Compound, Symmetry, System, Method, Remark, Result, observed
Sc6Au5Ag, #65, -, PBEsol, -, lowest optical phonon at the zone centre (negative if imaginary) 15.76 cm⁻¹, -
ZrAuGe2, #123, "neutral Ge-on-Au antisite defect, supercell of 32 atoms", r2SCAN+SOC, -, density of states within about 0.4 eV of the Fermi level 0.431 states/eV per atom, -
Pd4Ag3, -, "(101) film, about 8 Å thick ({771} on the underlying cubic axes), with Mg for the outermost Ag", r²SCAN, -, work function 4.2 eV, -
Si2CGe, #8, -, SOGGA, -, density of states within about 0.4 eV of the Fermi level 0.172 states/eV per atom, -
Pt7AlGe2, I4/mmm, -, MACE-MPA-0 (machine-learned potential), -, formation energy -0.5 eV/atom, -
Ga2AsSb, Pmn21, -, r²SCAN, -, theoretical smallest direct gap 0.294 eV, "GaAs0.5Sb0.5 (alloy, F-43m): band gap = 0.81 eV"
Zn2CuAl2Te6, #1, -, PET-OMat-S (machine-learned potential), -, shear modulus (Hill average) 13.93 GPa; Young's modulus (Hill average) 36.36 GPa; highest zone-centre vibration of the computed cell 302.4 cm⁻¹; energy of mixing from Zn3Al2Te6 and Cu3Al2Te6 in the R3 structure 10.1 meV/atom; Poisson's ratio (Hill average) 0.306; longitudinal speed of sound in a polycrystal 3.136 km/s, -
Hf4Nb2Al3C3, C2/c, "Zn substituting for Al (site 2 of 2), 1 in 6", HSE06, doubtful, substitution energy 0.6 eV, -
monoclinic wolframite-type CuWO4, P2/c, "(010) surface, 16.6 Å film", HSEsol, not the ground state, ionization potential 9.2 eV, -
Cs4ClI3, #65, "K substitutional on Cs (next to 1 Cl and 5 I), 1 in every 16 substituted", M06-HF, -, theoretical widest gap near the Fermi level 9.169 eV; theoretical gap between filled and empty levels 9.169 eV, -
Ti2AlO5, Cmcm, -, SevenNet-0 (machine-learned potential), -, lowest optical phonon at the zone centre (negative if imaginary) 118.1 cm⁻¹, -
Co2PtNi2Al5(101) surface, #123, 8.3 Å thick film, PBEsol, -, density of states within about 0.2 eV of the Fermi level 0.622 states/eV per atom; spin polarisation near the Fermi level -16.19 %; largest spin moment on one atom 1.061 μB, -